DFT results

| compound | symmetry | case | theory | remark | result |
|---|---|---|---|---|---|
| Ti4Pd4Zn | I4/mmm | (001) surface, 7.6 Å film | PBEsol | - | surface energy 2.01 J/m² |
| Al2B4As3PSb2 | Cm, No. 8 | - | PBEsol | - | hole mass (harmonic mean over directions) 0.256 m_e; shear modulus (Hill average) 69.29 GPa; Young's modulus (Hill average) 168.4 GPa; highest zone-centre vibration of the computed cell 673.8 cm⁻¹; energy of mixing from AlB2P2Sb and AlB2As2Sb in the P3m1 structure -21.59 meV/atom; Poisson's ratio (Hill average) 0.215 |
| MgCu5 | C2/m, No. 12 | (1 0 0) surface plane, 3.9 Å thick film | PBEsol | - | calculated band gap 0.00 eV |
| CrIr4 | - | (110) thin film, film thickness ~8 Å, {210}-oriented with respect to the parent cubic axes, Au in place of the outermost Ir | HSE06 | - | net magnetic moment 0.51 μB per atom |
| TiV2Mo | Fm-3m, No. 225 | (1 1 0) surface plane, 8.6 Å thick film | r²SCAN+SOC | - | density of states within about 0.2 eV of the Fermi level 1.603 states/eV per atom |
| Te2As2S | C2/m, No. 12 | - | LDA | - | volume 24.1 Å³ per atom |
| Y3GeTe2 | C2/m | Sc substituting for Y (site 2 of 2), 1 in 18 | HSE06 | doubtful: it includes the strain energy of another functional's geometry | substitution energy 0.64 eV |
| LaUW2B8 | Amm2 | - | PET-OMat-S (machine-learned potential) | - | formation energy -0.45 eV per atom |
| ZrIr | Cmcm, No. 63 | (0 0 1) surface plane, 6.5 Å thick film | HSE06 | - | density of states within about 0.2 eV of the Fermi level 0.451 states/eV per atom |
| Nb2TiVO8 | Imm2, No. 44 | - | PBEsol | - | density of states within about 0.4 eV of the Fermi level 0.454 states/eV per atom; spin polarisation near the Fermi level 50.48 %; shear modulus (Hill average) 95.43 GPa; Young's modulus (Hill average) 249.2 GPa; largest spin moment on one atom 1.545 μB; Poisson's ratio (Hill average) 0.306 |
| kotulskite (PdTe) | - | neutral missing palladium atom, 32 atoms/cell | optB88-vdW | - | density of states within about 0.4 eV of the Fermi level 0.536 states/eV per atom |
| CaNiRuGe2 | I-4m2 | - | optB88-vdW | - | density of states within about 0.4 eV of the Fermi level 0.439 states/eV per atom |
| Ir3Ge | I4/mcm | - | LDA | - | density of states within about 0.4 eV of the Fermi level 0.585 states/eV per atom |
| Ba2Pd6CuP | R-3m, No. 166 | - | r2SCAN | - | volume 20.6 Å³ per atom |
| EuCdPb | P6_3mc, No. 186 | (11-20) surface plane, 7.5 Å thick film | PBEsol | - | surface energy 0.79 J/m² |
| orthorhombic LaGaO3 | - | titanium-for-lanthanum substitution, 1 out of 8 | PET-OMat-S (machine-learned potential) | - | substitution energy 3.42 eV |
| HfCuAl5 | P4/mmm | neutral Cu-on-Hf antisite, 28-atom cell, from the pure elements | optB88-vdW | doubtful: it includes the strain energy of another functional's geometry | formation energy 1.11 eV |
| Ba2CaReO6 | I4/m | (100) surface, 11.8 Å film | r²SCAN+SOC | - | density of states within about 0.2 eV of the Fermi level 0.526 states/eV per atom |
| Zn15CdS10Te6 | P3m1, No. 156 | middle impurity pair | r²SCAN+SOC | doubtful: it includes the strain energy of another functional's geometry | interaction energy of the pair (negative for attraction) -0.040 eV |
| Cd8SeTe7 | Pmm2, No. 25 | - | SevenNet-0 (machine-learned potential) | - | formation energy -0.50 eV per atom |
| Ca5Au2 | P-1, No. 2 | hafnium-for-calcium substitution (3-fold site), 1 out of 20 | WC | - | density of states within about 0.4 eV of the Fermi level 0.872 states/eV per atom |
| Ca8Rh | Fm-3m, No. 225 | (1 1 1) surface plane, 19.1 Å thick film | r²SCAN+SOC | doubtful | density of states within about 0.2 eV of the Fermi level 0.851 states/eV per atom |
| PdIn2 | Fddd, No. 70 | (0 1 0) surface plane, 4.9 Å thick film | r2SCAN | - | density of states within about 0.2 eV of the Fermi level 0.544 states/eV per atom |
| Sc2TaNbGe2 | P-4m2, No. 115 | (0 0 1) surface plane, 7.4 Å thick film | HSEsol | - | work function 2.44 eV |